First-principles data

Compound	Symmetry	System	Method	Average nearest-neighbor distance around Re (CN = 14) [Å]
orthorhombic W6ReMo	Pmmm, #47	superlattice period 2 + 2	DFT-PBE	2.939